Computed values

According to PBE+D3, rocksalt carborundum(0 0 1) surface (Fm$\bar{3}$m, No. 225) (8.1 Å slab) has a theoretical band gap of 0.00 eV. As measured, bulk SiC (6H) has a band gap of 3.03 eV (indirect; same value listed for 0 K and room temperature).
According to GLLB-SC, arsenious sulfide (As$_{2}$S$_{3}$) (P2$_{1}$/c, No. 14) has a theoretical smallest direct gap of 2.796 eV. As measured, As2S3 (phase not stated) has a smallest direct gap of 2.9 eV (single crystal, 10 K, strong direct-transition edge, optical absorption).